{"formula": "a-HfO₂ with OH coverage of 6.7 nm⁻²", "case": "Cl atom (in Cl5W; bonded to W, and to Hf of the surface) of reacted WCl6 (split into Cl5W (on Hf and O) and Cl (on Hf)), at a coverage of 0.84/nm²", "xc": "PBEsol ΔSCF on r2SCAN+rVV10 geometries", "remark": "its lab check passed, but had no case like this; one small patch, and a learned potential made the glass; other products may be lower", "Cl 2p3/2 core-level binding energy (CLBE, from the surface's pre-adsorption vacuum level, aligned to one measured peak) [eV]": 203.80}